{"compound": "(001) surface of anatase TiO2, initially bare, after O→S exchange of 1.6 per square nanometre", "system": "surface area of 1.28 nm² per cell", "method": "RPBE//r2SCAN+rVV10", "remark": "the starting surface has a lower form", "shift of the vacuum level from the unmodified surface (against the potential deep in the slab) [eV]": 0.67}
{"compound": "initially clean, unterminated 4H-SiC(11-20) after adsorbing 18.6 nm⁻² of F", "system": "surface area of 1.07 nm² per cell", "method": "r2SCAN+rVV10", "remark": "a rebuilt layer, which a real surface needn't reach; this method missed its lab check on level shifts", "shift of the vacuum level from the unmodified surface (against the potential deep in the slab) [eV]": 1.58}